Simulation summary

Crystal	Case	Method	Remark	Result
pristine Mo(110)	MoO2Br2 adsorbed on a full inhibitor layer of aniline (bound by aniline → C6H6N* + ½ H2; 2.6 per nm²), less one molecule per cell,, 1.54 nm² cell	transition-state theory on r²SCAN+rVV10	not checked against measurements; with estimated vibrations	molecular desorption activation energy from the local Arrhenius slope at 400 °C 5.62 eV; log10(ν_des / s⁻¹) for desorption of the intact molecule at 400 °C 18.2; log10 of the rate coefficient for molecular desorption in s⁻¹ at 250 °C -35.9; log10 of the rate coefficient for molecular desorption in s⁻¹ at 400 °C -23.8; log10 of the rate coefficient for molecular desorption in s⁻¹ at 550 °C -16.2
clean TiN(100) surface	tetrakis(dimethylamido)hafnium adsorbed on a full inhibitor layer of bis(dimethylamino)dimethylsilane (bound by SiMe2(NMe2)2 → SiC4H12N* + C2H6N*; 1.1 per nm²), less one molecule per cell,, 1.78 nm² cell	transition-state theory on rev-vdW-DF2//r²SCAN+rVV10	not checked against measurements; with estimated vibrations	molecular desorption activation energy from the local Arrhenius slope at 250 °C 2.58 eV; log10 of the rate coefficient for molecular desorption in s⁻¹ at 150 °C -6.4; log10 of the rate coefficient for molecular desorption in s⁻¹ at 250 °C -0.5; log10 of the rate coefficient for molecular desorption in s⁻¹ at 350 °C 3.5
pristine Ru(0001)	H2 adsorbed on a full inhibitor layer of aniline (bound by aniline → C6H6N* + ½ H2; 1.9 per nm²), 1.57 nm² cell	transition-state theory on optB88-vdW//r²SCAN+rVV10	r2SCAN+rVV10 missed its lab check on layers' densities and losses	molecular desorption activation energy from the local Arrhenius slope at 250 °C 0.24 eV; log10 of the rate coefficient for molecular desorption in s⁻¹ at 150 °C 12.2; log10 of the rate coefficient for molecular desorption in s⁻¹ at 250 °C 12.8
SiOCH, modeled as methylated amorphous SiO₂ with 2.8 Si-CH₃ and 1.4 OH per nm²	1,2-ethanedithiol adsorbed, 1.45 nm² cell	transition-state theory on HSE06-D3(BJ)//r²SCAN+rVV10	not checked against measurements; one patch of a glass that a learned potential made; the slab may have a lower form	molecular desorption activation energy from the local Arrhenius slope at 250 °C 0.83 eV; log10 of the rate coefficient for molecular desorption in s⁻¹ at 150 °C 6.5; log10 of the rate coefficient for molecular desorption in s⁻¹ at 250 °C 8.4; log10 of the rate coefficient for molecular desorption in s⁻¹ at 350 °C 9.6; log10 of the rate coefficient for molecular desorption in s⁻¹ at 450 °C 10.5
a-Al₂O₃ with a surface OH coverage of 7.2 per nm²	tetrakis(tert-butoxo)hafnium adsorbed, 2.22 nm² cell	transition-state theory on HSE06-D3(BJ)//r²SCAN+rVV10	not checked against measurements; includes a surface proton's move; one patch of a glass that a learned potential made; the slab has a lower form	molecular desorption activation energy from the local Arrhenius slope at 250 °C 2.03 eV; log10 of the rate coefficient for molecular desorption in s⁻¹ at 150 °C 0.8; log10 of the rate coefficient for molecular desorption in s⁻¹ at 250 °C 5.4; log10 of the rate coefficient for molecular desorption in s⁻¹ at 350 °C 8.5; log10 of the rate coefficient for molecular desorption in s⁻¹ at 450 °C 10.8
a-Si₃N₄ with an areal density of 4.3 per nm² for NH₂ and 4.3 per nm² for NH	tetrakis(dimethylamido)hafnium adsorbed on a full inhibitor layer of butylamine (bound by BuNH2 → C4H11N*; 1.7 per nm²), 1.16 nm² cell	transition-state theory on HSE06-D3(BJ)//r²SCAN+rVV10	not checked against measurements; one patch of a glass that a learned potential made; the reference layer relaxed to a lower form; the slab has a lower form; with estimated vibrations	molecular desorption activation energy from the local Arrhenius slope at 250 °C 1.16 eV; log10 of the rate coefficient for molecular desorption in s⁻¹ at 150 °C 10.2; log10 of the rate coefficient for molecular desorption in s⁻¹ at 250 °C 12.8
amorphous TiO2 with 4.1 OH per nm²	MoO2Cl2 adsorbed on a full inhibitor layer of ethanol (bound by EtOH + OH* → C2H5O* + H2O; 4.1 per nm²), 1.46 nm² cell	transition-state theory on optB88-vdW//r²SCAN+rVV10	not checked against measurements; one patch of a glass that a learned potential made; with estimated vibrations	molecular desorption activation energy from the local Arrhenius slope at 400 °C 1.06 eV; log10 of the rate coefficient for molecular desorption in s⁻¹ at 250 °C 7.7; log10 of the rate coefficient for molecular desorption in s⁻¹ at 400 °C 10.0; log10 of the rate coefficient for molecular desorption in s⁻¹ at 550 °C 11.4
pristine W(110)	WCl5 adsorbed on a full inhibitor layer of acetylacetone (enol) (bound by Hacac → C5H7O2* + ½ H2; 2.7 per nm²), less one molecule per cell,, 1.48 nm² cell	transition-state theory on rev-vdW-DF2//r²SCAN+rVV10	not checked against measurements; with estimated vibrations	molecular desorption activation energy from the local Arrhenius slope at 400 °C 5.49 eV; log10 of the rate coefficient for molecular desorption in s⁻¹ at 250 °C -35.3; log10 of the rate coefficient for molecular desorption in s⁻¹ at 400 °C -23.5; log10 of the rate coefficient for molecular desorption in s⁻¹ at 550 °C -16.1
amorphous Si₂N₂O slab bearing NH₂ (1.7 nm⁻²), OH (3.4 nm⁻²) and NH (3.4 nm⁻²)	(dimethylamino)trimethylsilane adsorbed, 1.18 nm² cell	transition-state theory on rev-vdW-DF2//r²SCAN+rVV10	not checked against measurements; one patch of a glass that a learned potential made; the slab has a lower form	molecular desorption activation energy from the local Arrhenius slope at 250 °C 0.62 eV; log10 of the rate coefficient for molecular desorption in s⁻¹ at 150 °C 10.7; log10 of the rate coefficient for molecular desorption in s⁻¹ at 250 °C 12.1; log10 of the rate coefficient for molecular desorption in s⁻¹ at 350 °C 13.1
bare Cu(111)	tetrakis(ethylmethylamido)hafnium adsorbed on a full inhibitor layer of acetylacetone (enol) (bound by Hacac → C5H7O2* + ½ H2; 2.7 per nm²), 1.48 nm² cell	transition-state theory on r²SCAN+rVV10	not checked against measurements; the inhibitors move aside, over an unknown barrier; with estimated vibrations	molecular desorption activation energy from the local Arrhenius slope at 250 °C 1.22 eV; log10(ν_des / s⁻¹) for desorption of the intact molecule at 250 °C 21.1; log10 of the rate coefficient for molecular desorption in s⁻¹ at 150 °C 6.6; log10 of the rate coefficient for molecular desorption in s⁻¹ at 250 °C 9.4; log10 of the rate coefficient for molecular desorption in s⁻¹ at 350 °C 11.3
clean RuO₂(110) surface	aniline adsorbed, 1.18 nm² cell	transition-state theory on r²SCAN+rVV10	r2SCAN+rVV10's magnetism here may be an artefact	molecular desorption activation energy from the local Arrhenius slope at 250 °C 2.37 eV; log10(ν_des / s⁻¹) for desorption of the intact molecule at 250 °C 18.6; log10 of the rate coefficient for molecular desorption in s⁻¹ at 150 °C -9.6; log10 of the rate coefficient for molecular desorption in s⁻¹ at 250 °C -4.2; log10 of the rate coefficient for molecular desorption in s⁻¹ at 350 °C -0.6; log10 of the rate coefficient for molecular desorption in s⁻¹ at 450 °C 2.1
AlN(0001) with 0.75 ML NH₂ + 0.25 ML NH₃ on the surface Al atoms	dimethylbis(methylcyclopentadienyl)hafnium adsorbed, 1.00 nm² cell	transition-state theory on optB88-vdW//r²SCAN+rVV10	not checked against measurements; the polar slab has an unscreened field	molecular desorption activation energy from the local Arrhenius slope at 250 °C 0.83 eV; log10 of the rate coefficient for molecular desorption in s⁻¹ at 150 °C 7.5; log10 of the rate coefficient for molecular desorption in s⁻¹ at 250 °C 9.4; log10 of the rate coefficient for molecular desorption in s⁻¹ at 350 °C 10.7; log10 of the rate coefficient for molecular desorption in s⁻¹ at 450 °C 11.6